First-principles data

[HSE06] wurtzite AlN (P63mc), O on N's site next to a vacancy of N, charge -1, spin 1/2, about Cs symmetry, nucleus: Al with 2 N at 2.01 to 2.02 Å and 1 Al at 2.61 Å, with the most spin (remark: the isotropic part lacks core polarization): isotropic component of the aluminum-27 hyperfine interaction = -0.48 MHz, b(²⁷Al) = (A∥ − A_iso)/2 = 17.2 MHz
[DD-PBE0 on HSE06 geometries] α-Al2O3 (R-3c), Fe on Al's site, charge +2, spin 3/2, about C3 symmetry, nucleus: Al with 6 O at 1.85 to 1.95 Å, 3.3 Å from the atom with the most spin, mean of 3 alike (remark: the isotropic part lacks core polarization): isotropic component of the aluminum-27 hyperfine interaction = 1.11 MHz, b(²⁷Al) = (A∥ − A_iso)/2 = 0.70 MHz